Computed values

Within GGA-PBEsol, rutile-structured TiO$_2$ with 2 yttrium substituted for titanium and 1 missing oxygen atom per 8 formula units (film orientation: (110), biaxial strain: 0%, configuration: lowest-energy found, space group: Imm2) (remark: not checked against measurements; for one orientation of the dopants) is found to have a strain energy relative to the stress-free cell of 0.0 meV per formula unit and a mean in-plane stress (positive if tensile) of 0.0 GPa.
Within HSE06 on r2SCAN geometries, an O atom (neighbours Ga at 1.86 Å (which has 3 O), In at 2.21 Å (6 O), In at 2.21 Å (6 O), In at 2.40 Å (6 O); 3.1 Å from the defect) at an O vacancy (charge +1; the missing O was bonded to 1 In and 2 Ga; nearest metals Ga at 1.7 Å, In at 1.9 Å, Ga at 2.5 Å, Ga at 3.3 Å and In at 3.4 Å) in amorphous In-Ga oxide (In:Ga = 1:1) (remark: not checked against measurements; a learned potential made the glass; this form is never the stable one in HSE06) is found to have an isotropic ¹⁷O hyperfine coupling of -24.5 MHz, a principal ¹⁷O hyperfine value (smallest in size) of -17.6 MHz, a principal ¹⁷O hyperfine value (middle in size) of -17.8 MHz and a principal ¹⁷O hyperfine value (largest in size) of -38.1 MHz.
the gas-phase reaction Ta(NtBu)H(NEtMe)2 → Ta(NtBu)(NEtMe) + HNEtMe was studied in transition-state theory on r2SCAN-D4//PBE0-D3(BJ) (remark: not checked against measurements; the saddle lies below the separated products), where its log10 of the high-pressure rate constant in s⁻¹ (200 °C) equals -18.3, its log10 of the high-pressure rate constant in s⁻¹ (300 °C) equals -11.7 and its log10 of the high-pressure rate constant in s⁻¹ (400 °C) equals -7.1.
Within r²SCAN, vacancy-mediated copper diffusion in CoSi$_2$ (space group Fm$\bar{3}$m) (substituting for Si, as a complex with a vacant Si site) (remark: this method missed its lab check; a structure wasn't relaxed in its final electronic state) is found to have an activation energy of diffusion at a fixed vacancy concentration of 1.31 eV.
The etch step (*O)SiF3 + HCOOH(g) → *OH + SiF3(OCHO)(g) (HCOOH breaking the last Si-O back bond; once the site has reacted with 2 HF) on amorphous SiO$_2$ surface with a coverage of 4.1 OH/nm² (at the silicon atom originally bound to fluorine at 1.56, 1.57 and 1.57 Å and to oxygen at 1.60 Å, with the 1.60 Å bond being cleaved, 1.45 nm² slab model) was studied in rev-vdW-DF2//r2SCAN+rVV10 (remark: not checked against measurements; a better way to the gas may need less; one patch of a glass that a learned potential made; one site of one small amorphous model; the surface is metastable, as it has a lower form), where its desorption energy of the gaseous product equals 0.33 eV.
Within RPBE//r2SCAN+rVV10, the etch step *Hf + *OH + HCl(g) → *Hf-Cl + H2O(g) (HCl turning OH into H2O; once the site has reacted with 1 HCl) on clean amorphous HfO$_2$ surface (in-plane supercell area: 1.19 nm2) (remark: not checked against measurements; a barrierless path may exist; one patch of a glass that a learned potential made) is found to have an activation barrier (from the adsorbed state) of 0.22 eV, a transition-state energy (relative to the separated reactants) of 0.36 eV, a reverse barrier (from the adsorbed products) of 0.21 eV and an overall barrier (largest rise from any state to a later one, desorption included) of 0.36 eV.
Within transition-state theory on rev-vdW-DF2//r2SCAN+rVV10, the reaction [CH3S]* + Ru(tmm)(CO)3 → [CH3S]Ru(tmm)(CO)2* + CO (Ru(tmm)(CO)3 = tricarbonyl(trimethylenemethane)ruthenium) at a full inhibitor layer of methanethiol (bound by MeSH → CH3S* + ½ H2; 6.1 per nm²) on pristine Cu(111) (surface cell area 1.48 nm², p = 10 Pa) (remark: not checked against measurements; an unconfirmed saddle; with estimated vibrations) is found to have a Arrhenius activation energy of the reaction from the adsorbed state (250 °C) of 1.97 eV, a log10 of the rate constant of the reaction from the adsorbed state in s⁻¹ (250 °C) of -5.9, a log10 of the reverse rate constant in s⁻¹ (250 °C) of 7.1 and a log10 of the reaction probability per collision (250 °C) of -20.0.
An O atom (bonded to 2 Hf at 2.13 to 2.62 Å and 3 Ti at 2.17 to 2.19 Å; 1.3 Å outside the electrode's outer plane that the polarization points away from) in a stack of orthorhombic Hf$_{0.5}$Zr$_{0.5}$O$_2$ slab between the (111) surfaces of two TiN electrodes was studied in r²SCAN (remark: one small model of the interface; the stack's own moments are left out), where its Bader charge of O (ground state) equals -1.47 e.
Erbium on the aluminum site in alpha-Al$_2$O$_3$ (space group R$\bar{3}$c) was studied in r2SCAN with HSE06 band edges + a polaron self-interaction correction, where its zero phonon line (electron capture at charge +1) equals 6.95 eV, its relaxation energy (electron capture at charge +1) equals 1.58 eV, its mean phonon energy (electron capture at charge +1) equals 82 meV, its lower bound on the Huang Rhys factor (electron capture at charge +1) equals 19.3, its classical barrier to nonradiative capture (electron capture at charge +1) equals 4.55 eV and its emission width at 300 K (electron capture at charge +1) equals 0.88 eV.
The initial uptake of tricarbonyl(trimethylenemethane)ruthenium after the inhibitor 1-hexyne (100 Pa; a layer with a one-molecule gap in each cell wherever it stays) on bare TiN(100) substrate compared with an amorphous Si$_3$N$_4$ substrate exposing 4.3 NH$_2$ and 4.3 NH sites per nm² (precursor supplied at 10 Pa) was studied in transition-state theory on rev-vdW-DF2//r2SCAN+rVV10 (no better than guessing on published processes) (remark: this method missed its lab check on sticking probabilities; first steps on ideal surfaces, not a film's selectivity; one patch of a glass that a learned potential made; the limits are for a further step that takes 1 s or no time; the slab has a lower form; this approach missed its lab check on selectivity; uptake on TiN(100) is rough), where its lower limit of log10 of the uptake rate on TiN(100) over that on Si3N4 (150 °C) equals 3.8, its lower limit of log10 of the uptake rate on TiN(100) over that on Si3N4 (250 °C) equals -11.1, its lower limit of log10 of the uptake rate on TiN(100) over that on Si3N4 (350 °C) equals -1.6, its upper limit of log10 of the uptake rate on TiN(100) over that on Si3N4 (150 °C) equals 13.7, its upper limit of log10 of the uptake rate on TiN(100) over that on Si3N4 (250 °C) equals 7.4 and its upper limit of log10 of the uptake rate on TiN(100) over that on Si3N4 (350 °C) equals 9.7.
Within r²SCAN, an H atom (neighbours Ga at 1.72 Å (which has 5 O), Zn at 1.78 Å (4 O); nearest O at 2.40 and 2.54 Å) at interstitial H (charge -1; as H on metal; nearest metals Ga at 1.7 Å, Zn at 1.8 Å, Ga at 2.5 Å, In at 2.9 Å and In at 3.2 Å) in amorphous InGaZnO$_4$ quenched at 3 K/ps (remark: such values missed their lab check, which had only other elements; a learned potential made the glass; usually not the lowest form at this charge) is found to have a quadrupole coupling C_Q of ²H of 0.070 MHz and a field-gradient asymmetry η of 0.10.
SF$_6$ adsorbate on a clean GaN(10$\bar{1}$0) substrate (molecular adsorbate, areal density 1.01 nm⁻²) was studied in RPBE-D3//r2SCAN+rVV10 (remark: not checked against measurements; at best metastable, as a reacted form is lower in r2SCAN+rVV10), where its adsorption energy (negative if bound) equals -0.22 eV.
Within scalar-relativistic r2SCAN, the oxygen–cobalt neutral-atom pair in isolation (state: lowest found, energy reference: free atoms) (remark: not checked against measurements; r2SCAN's free Co atom has a configuration that isn't the lowest in CCSD(T)) is found to have an interaction energy (0.7 Å apart) of 114.5 eV, an interaction energy (0.8 Å apart) of 64.24 eV, an interaction energy (0.9 Å apart) of 36.07 eV, an interaction energy (1 Å apart) of 18.97 eV, an interaction energy (1.1 Å apart) of 8.384 eV and an interaction energy (1.2 Å apart) of 2.043 eV.
zincblende Al$_{0.75}$Sc$_{0.25}$N containing substitutional Zn (8.33 at.%, cation basis) and O (8.33 at.%, anion basis) (no applied stress, one SQS realization with cell contents Al$_{32}$Sc$_{12}$Zn$_4$N$_{44}$O$_4$) was studied in LDA (remark: not checked against measurements), where its lattice constant a equals 4.468 Å.
Within HSE06 on r2SCAN+rVV10 geometries, a freestanding (110)-oriented tetragonal ZrO$_2$ (P42/nmc) thin film with a thickness of 4 cation layers (orientation given for a 3.6 × 3.6 × 5.2 Å bulk cell, uncapped, in-plane lattice optimized within the film's symmetry, areas referred to the as-cut film) (remark: not checked against measurements; keeps its phase only while its symmetry is held; the k-mesh can miss a band edge) is found to have an electron affinity (from the bulk band edge, mean of both faces) of 3.32 eV.
Within RPBE on rescaled r2SCAN geometries, interstitial F in CoSi (space group P213) (most stable site, F next to 2 Si and 2 Co, F taken from HF with release of H2) (remark: not checked against measurements) is found to have a solution energy (without zero-point energy) of 5.65 eV and a solution energy (with zero-point energy from r2SCAN) of 5.61 eV.
Within r2SCAN+rVV10, 6.25 cat.% Si-doped tetragonal HfO$_2$ (P42/nmc) with 3.12% uncompensated O vacancies per O site (no applied stress, one SQS realization with cell contents Hf$_{30}$Si$_2$O$_{62}$) (remark: the tetragonal cell is distorted, and is tetragonal only on average) is found to have a density of 10.174 g/cm³.
The reaction C5H7O2* + H2O → Hacac + OH* at a full inhibitor layer of acetylacetone (enol) (bound by Hacac + OH* → C5H7O2* + H2O; 3.1 per nm²) on OH-terminated amorphous Ta$_2$O$_5$ (4.7 OH nm⁻²) (surface cell area 1.27 nm², p = 10 Pa) was studied in transition-state theory on ωB97M-V//r2SCAN+rVV10 (remark: r2SCAN+rVV10 missed its lab check on layers' densities and losses; one patch of a glass that a learned potential made; the loss may only thin the layer; the slab has a lower form; the top comes before the co-reactant splits; with estimated vibrations), where its log10 of the net rate per site in s⁻¹, ignoring competing reactions (150 °C) equals -6.5, its log10 of the net rate per site in s⁻¹, ignoring competing reactions (250 °C) equals -3.8, its log10 of the net rate per site in s⁻¹, ignoring competing reactions (350 °C) equals -2.0 and its log10 of the net rate per site in s⁻¹, ignoring competing reactions (450 °C) equals -0.7.
A Ga atom (bonded to 4 O at 1.79 to 1.93 Å) in amorphous Ga-Zn oxide (Ga:Zn = 1:2) (defect-free, quenched sample 2) was studied in HSE06 on r2SCAN geometries (remark: such values missed their lab check; a learned potential made the glass), where its quadrupole coupling C_Q of ⁷¹Ga equals -21.7 MHz.
the step from cyclo[C(C(C)(CH$_2$))CCC(CH$_3$)(O)CHCH]* and O* (initial state) to cyclo[C(C(C)(CH))CCC(CH$_3$)(O)CHCH]* and OH* (final state) on the Ru(10$\bar{1}$1) facet was studied in optB88-vdW//rev-vdW-DF2 (remark: the same calculation in rev-vdW-DF2 missed its lab check), where its activation barrier from the separately adsorbed reactants equals 1.85 eV.
The reaction [C5H7O2]* + HfCl4 → Cl* + [C5H7O2]HfCl3* at a full inhibitor layer of acetylacetone (enol) (bound by Hacac → C5H7O2* + ½ H2; 3.4 per nm²) on bare TiN(100) (1.78 nm² cell, gas at 10 Pa) was studied in transition-state theory on optB88-vdW//r2SCAN+rVV10 (remark: not checked against measurements; an unconfirmed saddle; other bonds change too; the product can fall back, so it assumes a further step that takes 1 s; with estimated vibrations), where its log10 of the net rate per site in s⁻¹, ignoring competing reactions (150 °C) equals -14.0, its log10 of the net rate per site in s⁻¹, ignoring competing reactions (250 °C) equals -13.9 and its log10 of the net rate per site in s⁻¹, ignoring competing reactions (350 °C) equals -13.7.
A Cl atom (bonded to 3 Rh of the surface) of reacted SiMeCl3 (split into CH3Cl2Si (on Rh) and Cl (on Rh)) on bare Rh(111) surface (coverage 1.01 × 10¹⁴ cm⁻²) was studied in PBEsol ΔSCF on r2SCAN+rVV10 geometries (remark: not checked against measurements; other products may be lower), where its core-level Cl 2p3/2 binding-energy shift (relative to Cl bonded to Si in gaseous SiMeCl3, after adding the adsorbate-free surface's work function) equals -2.20 eV.
a wurtzite Al$_{0.67}$Sc$_{0.33}$N(0001) capacitor with short-circuited Pt(111) electrodes (8 cation planes thick, ordered alloy with zigzag chains of the rarer cation, fcc Pt strained to fit the film, abrupt single-domain model, with 1/3 H added for each outermost cation at its top interface, polarized toward the top interface) was studied in PBEsol with a finer k-mesh on r2SCAN+rVV10 geometries (remark: the same calculation in HSE06 missed its lab check), where its electron barrier (interface that the polarization points away from) equals 1.56 eV, its electron barrier (interface that the polarization points toward) equals 1.80 eV, its hole barrier (interface that the polarization points away from) equals 1.30 eV and its hole barrier (interface that the polarization points toward) equals 1.06 eV.
Within ωB97X-D3(BJ), gaseous Ti(tBu)Cl3 (name: (tert-butyl)trichlorotitanium) is found to have a Hirshfeld charge on the Ti atom of 0.41 e, a Hirshfeld charge on the tert-butyl ligand of 0.05 e and a Hirshfeld charge on each Cl atom of -0.15 e.
An ordered substitutional alloy with Zn occupying 1/8 of the Al sites in AlN (space group P6$_3$mc) (wurtzite-type, uncharged Al$_7$ZnN$_8$ cell in space group P3m1, under pure shear stress along [$\bar{1}$2$\bar{1}$0] on (10$\bar{1}$0), remaining stresses relaxed) was studied in r²SCAN, where its strain normal to the plane (at 21% shear strain) equals 2.5 %, its strain normal to the plane (at 23.3% shear strain) equals 2.9 %, its strain normal to the plane (at 24.5% shear strain) equals 3.0 %, its strain normal to the plane (at 26.2% shear strain) equals 3.3 % and its strain normal to the plane (at 28% shear strain) equals 3.4 %.
Within HSE06 on r2SCAN+rVV10 geometries, a parallel-stacked PtSe$_2$ (top)/ZrS$_2$ (bottom) bilayer in the AbC AbC configuration (atomic planes listed from the bottom, A/B/C for anions, layers strained to share one in-plane unit cell) (remark: not checked against measurements) is found to have a valence band maximum relative to the vacuum above (at Γ) of -6.091 eV, a share of the valence band maximum on layer 1 from the bottom of 0.00 %, a share of the valence band maximum on layer 2 from the bottom of 100 %, a conduction band minimum relative to the vacuum above (at M) of -5.135 eV, a share of the conduction band minimum on layer 1 from the bottom of 99 % and a share of the conduction band minimum on layer 2 from the bottom of 1 %.
Within rev-vdW-DF2, the loss of one H atom from adsorbed CH$_3$OH to the Al/Rh-terminated RhAl(110) surface, leaving CH$_3$O* and H* (remark: this method missed its lab check) is found to have an activation barrier from the adsorbed reactant of 0.49 eV and an energy of the transition state relative to the gas-phase reactant of -0.22 eV.
the gas-phase dissociative ionization e⁻ + TeHBr → TeH + Br⁺ + 2 e⁻ was studied in CCSD(T)//ωB97X-D3(BJ) (remark: not checked against measurements), where its thermochemical threshold energy at 0 K equals 13.65 eV.
Within scalar-relativistic r2SCAN, the zirconium–cesium neutral-atom pair in isolation (spin-polarized (unrestricted), lowest state found) is found to have an expectation value of S² (1.4 Å apart) of 8.77, an expectation value of S² (1.5 Å apart) of 8.76, an expectation value of S² (1.6 Å apart) of 8.76, an expectation value of S² (1.8 Å apart) of 3.77, an expectation value of S² (2 Å apart) of 3.78 and an expectation value of S² (2.2 Å apart) of 3.78.
An In atom (bonded to 5 O and 1 H; to 6 O without the defect; 1.95 Å from the defect) at interstitial H (charge -1; as H on metal; nearest metals Zn at 1.9 Å, In at 1.9 Å, Ga at 2.6 Å, In at 2.8 Å and Zn at 2.8 Å) in a-In–Ga–Zn–O with cation ratio In:Ga:Zn = 1:3:2 was studied in HSE06 on r2SCAN geometries (remark: such values missed their lab check, which had only other elements; a learned potential made the glass; usually not the lowest form at this charge; includes a lasting rearrangement of the glass), where its quadrupole coupling C_Q of ¹¹⁵In equals 171 MHz.
A Ga atom (bonded to 5 O; 3.00 Å from the defect) at interstitial H (charge -1; as H on metal; nearest metals Ga at 1.5 Å, Ga at 2.3 Å, Ga at 3.0 Å, Ga at 3.4 Å and Ga at 3.5 Å) in amorphous Ga2O3 was studied in HSE06 on r2SCAN geometries (remark: such values missed their lab check; a learned potential made the glass; usually not the lowest form at this charge; includes a lasting rearrangement of the glass), where its quadrupole coupling C_Q of ⁷¹Ga equals 5.8 MHz.
Within r²SCAN, a Ga DB backed by three N atoms near the interface of Si$_3$N$_4$ with the polar faces of Al$_{0.25}$Ga$_{0.75}$N (0.6 Å into the Al0.25Ga0.75N from interface 1, the metal face, (0001), of Al0.25Ga0.75N against Si3N4, total charge 0, reaction: among the atoms of Ga• + HF, a step that breaks Al-H and N-H and forms H-H) (remark: one path at one site in one model; a carrier stays in the bands, so the reacting atoms have another charge; not checked against measurements) is found to have a reaction energy (final less initial state) of 0.88 eV.